## Lu4AgHg3 intermetallic (space group I4/mmm)
r2SCAN+rVV10, with independent particles results
film's extinction coefficient k at 365 nm: 2.54
film's refractive index n at 365 nm: 2.08

## MgRhBi (space group Pnma)
r2SCAN+rVV10, with independent particles results
film's extinction coefficient k at 365 nm: 2.46
film's refractive index n at 365 nm: 2.26

## Cu2ZnSiTe3S (space group P1)
r2SCAN+rVV10 with the gap of HSE06, with independent particles results
film's extinction coefficient k at 365 nm: 1.13
film's refractive index n at 365 nm: 3.61

## ZnGaAsS (space group R3m)
r2SCAN with the gap of HSE06, with independent particles results
film's extinction coefficient k at 365 nm: 0.44
film's refractive index n at 365 nm: 3.56

## InAl2N3 (space group Cmc21)
r2SCAN with the gap of HSE06, with independent particles results
film's extinction coefficient k at 365 nm: 0.00
film's refractive index n at 365 nm: 2.40

## cadmium manganese oxide (Cd2Mn3O8) (space group C2/m)
r2SCAN+U with the gap of HSE06, with independent particles results
film's extinction coefficient k at 365 nm: 0.10
film's refractive index n at 365 nm: 2.89

## Dy6Fe2In intermetallic (space group Immm)
r2SCAN, with independent particles results
film's extinction coefficient k at 365 nm: 2.66
film's refractive index n at 365 nm: 1.92

## Gd3ONSe2 (space group C2/m)
r2SCAN with the gap of HSE06, with independent particles results
film's extinction coefficient k at 365 nm: 0.21
film's refractive index n at 365 nm: 3.08

## TlFeBr3 (space group Pnma)
r2SCAN with the gap of HSE06, with independent particles results
film's extinction coefficient k at 365 nm: 0.00
film's refractive index n at 365 nm: 2.20

## CaMn2Bi2 (space group P-3m1)
r2SCAN with the gap of HSE06, with independent particles results
film's extinction coefficient k at 365 nm: 2.29
film's refractive index n at 365 nm: 3.11

## manganese titanium sulfide (MnTi2S6) (space group P-3m1)
r2SCAN with the gap of HSE06, with independent particles results
film's extinction coefficient k at 365 nm: 1.34
film's refractive index n at 365 nm: 2.43

## LiNb10O18 (space group P21/c)
r2SCAN, with independent particles results
film's extinction coefficient k at 365 nm: 1.00
film's refractive index n at 365 nm: 2.37

## TmNi3Ga2 (space group P6/mmm)
r2SCAN, with independent particles results
film's extinction coefficient k at 365 nm: 2.17
film's refractive index n at 365 nm: 2.40

## yttrium zirconium nitride (YZr2N3) (space group I4/mmm)
r2SCAN, with independent particles results
film's extinction coefficient k at 365 nm: 0.57
film's refractive index n at 365 nm: 1.92

## magnesium nickel oxide (MgNi4O8) (space group R-3m)
r2SCAN+U with the gap of HSE06, with independent particles results
film's extinction coefficient k at 365 nm: 0.77
film's refractive index n at 365 nm: 3.74

## Ti4FeBiPb4O15 (space group Cmm2)
r2SCAN+U with the gap of HSE06, with independent particles results
film's extinction coefficient k at 365 nm: 0.01
film's refractive index n at 365 nm: 2.69

## CaLa2In3 intermetallic (space group P-3m1)
r2SCAN, with independent particles results
film's extinction coefficient k at 365 nm: 2.38
film's refractive index n at 365 nm: 1.55

## perovskite TiYO3
r2SCAN with the gap of HSE06, with independent particles results
film's extinction coefficient k at 365 nm: 1.20
film's refractive index n at 365 nm: 0.89

## sodium holmium sulfide (NaHo4S5) (space group Immm)
r2SCAN, with independent particles results
film's extinction coefficient k at 365 nm: 0.28
film's refractive index n at 365 nm: 1.89

## chalcopyrite GaCuTe2
r2SCAN with the gap of HSE06, with independent particles results
film's extinction coefficient k at 365 nm: 1.18
film's refractive index n at 365 nm: 3.27

## zirconium indium nitride (Zr4InN2) (space group Cmcm)
r2SCAN, with independent particles results
film's extinction coefficient k at 365 nm: 2.31
film's refractive index n at 365 nm: 2.36

## Ag7Te3S (space group R3m)
r2SCAN+rVV10, with independent particles results
film's extinction coefficient k at 365 nm: 1.47
film's refractive index n at 365 nm: 3.15

## SrLaZnRuO6 (space group F-43m)
r2SCAN with the gap of HSE06, with independent particles results
film's extinction coefficient k at 365 nm: 0.73
film's refractive index n at 365 nm: 2.48

## Mn4Co5Ga intermetallic (space group P4/mmm)
r2SCAN, with independent particles results
film's extinction coefficient k at 365 nm: 3.44
film's refractive index n at 365 nm: 2.85

## strontium vanadium oxide (SrV2O5) (space group Pmmn)
r2SCAN+U with the gap of HSE06, with independent particles results
film's extinction coefficient k at 365 nm: 0.05
film's refractive index n at 365 nm: 2.19

## zirconium niobium antimonide (ZrNbSb) (space group Pnma)
r2SCAN, with independent particles results
film's extinction coefficient k at 365 nm: 2.60
film's refractive index n at 365 nm: 2.70

## TaNiAl (space group Amm2)
r2SCAN, with independent particles results
film's extinction coefficient k at 365 nm: 2.51
film's refractive index n at 365 nm: 2.52

## Y2AsS (space group R-3m)
r2SCAN, with independent particles results
film's extinction coefficient k at 365 nm: 1.23
film's refractive index n at 365 nm: 2.70

## PdInSn2 (space group P4/mmm)
r2SCAN+rVV10, with independent particles results
film's extinction coefficient k at 365 nm: 3.64
film's refractive index n at 365 nm: 1.51

## manganese aluminum silicide (MnAl2Si) (space group P63/mmc)
r2SCAN, with independent particles results
film's extinction coefficient k at 365 nm: 2.21
film's refractive index n at 365 nm: 4.40

## Sc2MgGa2 intermetallic (space group P4/mbm)
r2SCAN, with independent particles results
film's extinction coefficient k at 365 nm: 1.93
film's refractive index n at 365 nm: 2.08

## Ba2AgGa7 intermetallic (space group P-4m2)
r2SCAN, with independent particles results
film's extinction coefficient k at 365 nm: 3.32
film's refractive index n at 365 nm: 1.90